Computed values

a Pca2_1 HfO₂ (100) slab in vacuum (2 cation layers) (polar axis c, with 2 × (O replaced by 2 F) on each face per 25 Å² cell) was studied in HSE06 on r2SCAN+rVV10 geometries (remark: not checked against measurements; the k-mesh can miss a band edge), where its IP (average of both sides) equals 10.73 eV, its electron affinity averaged over both surfaces equals 3.96 eV and its calculated energy gap (counting any surface states) equals 6.77 eV.

Within HSE06-D3(BJ)//r2SCAN+rVV10, the reaction In (adatom) + Sb (top layer) → In (top layer) + Sb (adatom) (an adatom's exchange into the top layer) on clean Si(001)-2×1 whose outermost atomic layer is Sb (2.36 nm² cell) (remark: not checked against measurements; its electronic state is in doubt) is found to have an activation energy of 1.30 eV and a reverse barrier from an intermediate of 0.50 eV.

Within r2SCAN-D4//ωB97X-D3(BJ), the gas-phase dissociative ionization e⁻ + GeMe2F2 → GeMe2F⁺ + F + 2 e⁻ (remark: not checked against measurements) is found to have a 0 K thermochemical threshold energy of 12.75 eV.

A C atom (bonded to H and 2 C, and to Ni of the surface; one of 2 alike) of intact adsorbed thiophene on bare NiAl(110) (coverage 1.08 per nm²) was studied in RPBE ΔSCF on r2SCAN+rVV10 geometries (remark: not checked against measurements), where its core-level C 1s binding-energy shift (relative to C bonded to H and 2 C in gaseous thiophene, after adding the adsorbate-free surface's work function) equals -1.33 eV.

the gas-phase reaction ZnMeEt → ZnMe + Et was studied in a collision-limit estimate on ωB97M(2)//PBE0-D3(BJ) (remark: not checked against measurements), where its log10 of the upper-bound first-order rate constant (s⁻¹) in the high-pressure limit at 200 °C equals -13.4, its log10 of the upper-bound first-order rate constant (s⁻¹) in the high-pressure limit at 300 °C equals -7.8 and its log10 of the upper-bound first-order rate constant (s⁻¹) in the high-pressure limit at 400 °C equals -3.9.

Within harmonic transition-state theory on optB88-vdW//rev-vdW-DF2, the dissociation of adsorbed Al(CH₃)₂ClF into adsorbed Al(CH₃)₂Cl and F on the Al/Rh-terminated RhAl(110) surface (remark: the same calculation in rev-vdW-DF2 missed its lab check on barriers; only an estimate, as no saddle converged) is found to have a lg(k_fwd/s⁻¹) at 200 °C of 0.9, a lg(k_fwd/s⁻¹) at 300 °C of 2.8, a lg(k_fwd/s⁻¹) at 400 °C of 4.2 and a lg(k_rev/s⁻¹) at 300 °C, site-normalised, unit coverages of 7.1.

gaseous VOBr3 (name: tribromooxovanadium) was studied in ωB97X-D3(BJ), where its V–O interatomic distance equals 1.530 Å, its r(V-Br) (center to ligand) equals 2.269 Å, its θ_Br-V-Br equals 111 deg and its Br–V–O valence angle equals 108 deg.

Within RPBE + Boltzmann transport, B19 MoRh [Pmma] (remark: the same calculation in r2SCAN missed its lab check; the phonons aren't converged; the lattice has imaginary phonons at 295 K in one or more functionals) is found to have a phonon-limited electrical resistivity along a at 673 K of 34.3 μΩ-cm, a ρph along the b axis at 673 K of 28.3 μΩ-cm, an electron-phonon resistivity at 673 K along [001] of 32.6 μΩ-cm and an orientationally averaged phonon-limited resistivity at 673 K of 31.6 μΩ-cm.